DFT results

Q: What does r2SCAN+rVV10 with HSE06 band edges give for FeGa3(001) with a BaS(100) overlayer?
A: The ΔEv (BaS relative to FeGa3) is -1.68 eV and the ΔEc (BaS relative to FeGa3) is 0.463 eV.

Task: estimate the r2SCAN+rVV10 with HSE06 band edges result for KCl(100) with an AlGaN2(010) [wurtzite (10-10)] overlayer.
Answer: ΔEv (AlGaN2 relative to KCl) 1.94 eV and ΔEc (AlGaN2 relative to KCl) -0.270 eV

Task: estimate the r2SCAN+rVV10 with HSE06 band edges result for CuInSe2(101) with a GaF3(01-12) overlayer.
Answer: ΔEv (GaF3 relative to CuInSe2) -5.80 eV and ΔEc (GaF3 relative to CuInSe2) 1.22 eV

Q: What does r2SCAN+rVV10 with HSE06 band edges give for SnO2(110) with a RbI(100) overlayer?
A: The ΔEv (RbI relative to SnO2) is 1.37 eV and the ΔEc (RbI relative to SnO2) is 3.13 eV.

Task: estimate the r2SCAN+rVV10 with HSE06 band edges result for HfS3(001) with a Sr3Ti2O7(001) overlayer.
Answer: ΔEv (Sr3Ti2O7 relative to HfS3) 1.00 eV and ΔEc (Sr3Ti2O7 relative to HfS3) 2.52 eV

Q: What does r2SCAN+rVV10 with HSE06 band edges give for BaO(100) with a ZnGa2Se4(100) overlayer?
A: The ΔEv (ZnGa2Se4 relative to BaO) is -1.71 eV and the ΔEc (ZnGa2Se4 relative to BaO) is -2.51 eV.

Task: estimate the r2SCAN+rVV10 with HSE06 band edges result for P31c Si3N4(10-10) on F-43m VFeSb(110).
Answer: ΔEv (Si3N4 relative to VFeSb) -1.55 eV and ΔEc (Si3N4 relative to VFeSb) 3.15 eV

Q: What does r2SCAN+rVV10 with HSE06 band edges give for Sr2TiO4(110) with an Y3Al5O12(110) overlayer?
A: The ΔEv (Y3Al5O12 relative to Sr2TiO4) is -0.881 eV and the ΔEc (Y3Al5O12 relative to Sr2TiO4) is 1.83 eV.

Q: What does r2SCAN+rVV10 with HSE06 band edges give for P-4m2 AlInP2(112) [zincblende (110)] on P-43m Cu3NbSe4(110)?
A: The ΔEv (AlInP2 relative to Cu3NbSe4) is 0.0121 eV and the ΔEc (AlInP2 relative to Cu3NbSe4) is 0.0505 eV.

Q: What does r2SCAN+rVV10 with HSE06 band edges give for ScAlN2(010) [wurtzite (10-10)] with an Ag3PS4(110) overlayer?
A: The ΔEv (Ag3PS4 relative to ScAlN2) is -0.312 eV and the ΔEc (Ag3PS4 relative to ScAlN2) is -2.23 eV.

Q: What does r2SCAN+rVV10 with HSE06 band edges give for hexagonal Si3N4(0001) with a ThO2(111) overlayer?
A: The ΔEv (ThO2 relative to Si3N4) is -2.48 eV and the ΔEc (ThO2 relative to Si3N4) is -2.24 eV.

Q: What does r2SCAN+rVV10 with HSE06 band edges give for Ge(111) with a SrZn2As2(0001) overlayer?
A: The ΔEv (SrZn2As2 relative to Ge) is -0.347 eV and the ΔEc (SrZn2As2 relative to Ge) is 0.0699 eV.

Experimentally, the interface of Si with Gd2O3 has a valence band offset of 2.2 eV (in size, film, XPS) and a conduction band offset of 3.1 eV (in size, film, XPS).
Task: estimate the r2SCAN+rVV10 with HSE06 band edges result for Ia-3 Gd2O3(110) on Fd-3m Si(110) (remark: 4f levels left out).
Answer: ΔEv (Gd2O3 relative to Si) -3.58 eV and ΔEc (Gd2O3 relative to Si) 0.691 eV

Q: What does r2SCAN+rVV10 with HSE06 band edges give for MoSe2(0001) with an InAs(110) overlayer, fit 2?
A: The ΔEv (InAs relative to MoSe2) is 0.258 eV and the ΔEc (InAs relative to MoSe2) is -0.853 eV.

Q: What does r2SCAN+rVV10 with HSE06 band edges give for P42/mnm MgF2(101) on R-3m MgB9N(0001)?
A: The ΔEv (MgF2 relative to MgB9N) is -5.17 eV and the ΔEc (MgF2 relative to MgB9N) is 2.11 eV.

Q: What does r2SCAN+rVV10 with HSE06 band edges give for P42/nmc ZrO2(001) on I4/mmm Rb2HgO2(001)?
A: The ΔEv (ZrO2 relative to Rb2HgO2) is -4.53 eV and the ΔEc (ZrO2 relative to Rb2HgO2) is -2.24 eV.

Task: estimate the r2SCAN+rVV10 with HSE06 band edges result for Fm-3m MgO(100) on P42/mnm MgF2(100).
Answer: ΔEv (MgO relative to MgF2) 4.53 eV and ΔEc (MgO relative to MgF2) 1.59 eV

Q: What does r2SCAN+rVV10 with HSE06 band edges give for PtS(101) with a CaO(100) overlayer?
A: The ΔEv (CaO relative to PtS) is -1.61 eV and the ΔEc (CaO relative to PtS) is 2.13 eV.

Q: What does r2SCAN+rVV10 with HSE06 band edges give for InGaP2(112) [zincblende (110)] with a BiGaO3(001) overlayer?
A: The ΔEv (BiGaO3 relative to InGaP2) is -2.02 eV and the ΔEc (BiGaO3 relative to InGaP2) is -0.862 eV.

Task: estimate the r2SCAN+rVV10 with HSE06 band edges result for I4/mmm Sr4As2O(001) on Pm-3m BaZrO3(100).
Answer: ΔEv (Sr4As2O relative to BaZrO3) 3.52 eV and ΔEc (Sr4As2O relative to BaZrO3) 0.584 eV

Task: estimate the r2SCAN+rVV10 with HSE06 band edges result for PbSb2O6(10-11) with a hexagonal CdS(10-10) overlayer.
Answer: ΔEv (CdS relative to PbSb2O6) 0.743 eV and ΔEc (CdS relative to PbSb2O6) -0.280 eV

Task: estimate the r2SCAN+rVV10 with HSE06 band edges result for CsH(100) with an YNiSb(100) overlayer.
Answer: ΔEv (YNiSb relative to CsH) 3.19 eV and ΔEc (YNiSb relative to CsH) 0.370 eV

Task: estimate the r2SCAN+rVV10 with HSE06 band edges result for BeTe(100) with a La4Ti3O12(10-14) overlayer.
Answer: ΔEv (La4Ti3O12 relative to BeTe) -3.67 eV and ΔEc (La4Ti3O12 relative to BeTe) -1.56 eV

Q: What does r2SCAN+rVV10 with HSE06 band edges give for ScAlN2(010) [wurtzite (10-10)] with a tetragonal ZrO2(001) overlayer?
A: The ΔEv (ZrO2 relative to ScAlN2) is -2.46 eV and the ΔEc (ZrO2 relative to ScAlN2) is -0.975 eV.